r²SCAN run on Si5H4 in No. 44 finished: net magnetic moment = 0.00 μB/atom
r²SCAN+rVV10 run on Hf2ZnN in No. 194 finished: net magnetic moment = 0.00 μB/atom
r²SCAN run on CaIn2P2 in No. 164 finished: net magnetic moment = 0.00 μB/atom
GGA-PBEsol run on Hf3C2As in P63/mmc finished: net magnetic moment = 0.00 μB/atom